Computed values

| crystal | space group | case | method | remark | result |
|---|---|---|---|---|---|
| TiWB2 | Pmc21 | (010) surface, 13.4 Å film | BLYP | - | density of states within about 0.2 eV of the Fermi level 0.403 states/eV per atom |
| Zr3Sn | No. 221 | - | r²SCAN | - | lattice constant a 4.468 Å |
| TaWN2 | Cmc21 | (110) surface, 8.1 Å film | r2SCAN+SOC | - | computed band gap 0.0 eV |
| SrAg2SeTe | No. 156 | - | TPSSh | - | computed widest gap near the Fermi level 1.020 eV; computed gap between filled and empty levels 1.020 eV |
| CsAgF3 | I4/mcm | - | DFT-LDA | - | density of states within about 0.4 eV of the Fermi level 0.251 states/eV per atom |
| Mo6IrCu | Pm-3 | Li substituting for Cu, 1 in 4 | r2SCAN+SOC | - | substitution energy 0.6 eV |
| YMoN3(100) slab | No. 40 | 11.2 Å film | HSE | - | computed band gap 2.5 eV |
| PtAgBi2(10-10) slab | No. 164 | 11.5 Å film | PET-OMat-S (machine-learned potential) | - | surface energy 0.5 J/m² |
| Sc6Cu2O | P21/c | - | r²SCAN | - | lattice constant a 6.026 Å; lattice constant b 6.213 Å; lattice constant c 10.57 Å |
| FeCoPt6 | No. 225 | - | GAM | - | magnetic moment 1.0 μB per atom |
| T′-La2CuO4 | No. 139 | germanium-for-oxygen substitution (GeO) (6-fold site), 1 in 20 | r²SCAN | - | lattice constant c 12.46 Å; mean distance from the doped site to its 2 nearest neighbours 1.852 Å; change in volume per atom 6.299 % |
| Ga3Al2As3Sb2 | No. 5 | germanium-for-arsenic substitution (GeAs) (next to 4 Al), 1 in 9 | MS0 | doubtful: it includes the strain energy of another functional's geometry | substitution energy 1.7 eV |
| AuNbS3 | No. 63 | - | OFR2 | - | density of states within about 0.4 eV of the Fermi level 0.079 states/eV per atom |
| MoAl5 | No. 182 | gold-for-molybdenum substitution (AuMo), 1 in 8 | mBEEF | doubtful: it includes the strain energy of another functional's geometry | substitution energy 1.2 eV |
| NbPt2 | No. 71 | silver-for-niobium substitution (AgNb), 1 in 9 | r²SCAN | - | lattice constant a 2.822 Å; lattice constant b 3.950 Å; lattice constant c 8.526 Å; mean distance from the doped site to its 12 nearest neighbours 2.830 Å; change in volume per atom 0.146 % |
| CdZn2Se3 | No. 119 | silver-for-cadmium substitution (AgCd), 1 in 5 | TM | doubtful: it includes the strain energy of another functional's geometry | substitution energy 1.8 eV |
| Ga2Al4N3P3 | No. 156 | - | N12-SX | - | computed widest gap near the Fermi level 0.320 eV; computed gap between filled and empty levels 0.320 eV |
| HfZrNi2Au | No. 65 | - | SCAN+rVV10 | - | density of states within about 0.4 eV of the Fermi level 0.587 states/eV per atom |
| Pt5Ag6 | No. 12 | - | r2SCAN+SOC | doubtful: it includes the strain energy of another functional's geometry | formation energy 0.0 eV per atom |
| Ni3Sn | No. 194 | tantalum-for-nickel substitution (TaNi), 1 in 18 | r²SCAN | - | density of states within about 0.4 eV of the Fermi level 0.720 states/eV per atom |
| MgZn2Te3(010) slab | No. 9 | 13.2 Å film | optPBE-vdW | - | ionization energy 5.5 eV |
| CdSb2 | P-3m1 | Pb substituting for Sb, 1 in 18 | r²SCAN | - | substitution energy -0.1 eV |
| Mg3Hf2TiN6 | C2/m | neutral Mg-on-Hf antisite, 36-atom cell | HSE | - | computed widest gap near the Fermi level 1.949 eV; computed gap between filled and empty levels 0.000 eV |
| Mg2YCu2Ge2(11-20) slab | No. 166 | 10.5 Å film | MACE-MPA-0 (machine-learned potential) | - | surface energy 1.0 J/m² |
| Cd4SSe3 | No. 38 | neutral selenium antisite on the sulfur site (SeS), 32-atom cell, from the pure elements | optPBE-vdW | doubtful: it includes the strain energy of another functional's geometry | formation energy 0.3 eV |
| PdZrSb2(100) slab | No. 129 | 4.2 Å film | PET-OMAD-S (machine-learned potential) | - | surface energy 0.8 J/m² |
| BaY3Ru | P63/mmc | neutral Ru vacancy, 30-atom cell, from the pure elements | GGA-PBEsol | - | formation energy 1.6 eV |
| CaCuSb | P63/mmc | (11-20) surface, 6.6 Å film | GGA-PBEsol | - | ionization energy 4.2 eV |
| DyCu2Si2 | No. 139 | - | r²SCAN | - | formation energy -0.6 eV per atom |
| La6OsI10 | No. 2 | neutral lanthanum vacancy defect (VLa) (site 2 of 3), 34-atom cell | GGA-PBEsol | - | net spin moment of the cell 1 μB; largest spin moment on one atom 0.064 μB |
| Ca6Zn5Ga(010) slab | No. 65 | 22.9 Å film | SG4 | doubtful: it includes the strain energy of another functional's geometry | surface energy 0.8 J/m² |
| Zn2Ga3In3 | No. 12 | - | r²SCAN | - | volume 20 Å³ per atom |